Calculated properties

HSE06-D3(BJ) on r²SCAN+rVV10 geometries run on one N2 molecule on free-standing graphene with a six-atom hole (one ring), at the transition state for passing through (remark: a lower path may be missing; the gas bonds to the opening on its way, and may stay there; the molecule can also react with the sheet) finished: magnitude of the largest atomic moment opposing the main one, in its PAW sphere = 0.59 Bohr magnetons, largest site-projected magnetic moment, absolute value within its PAW sphere = 0.59 Bohr magnetons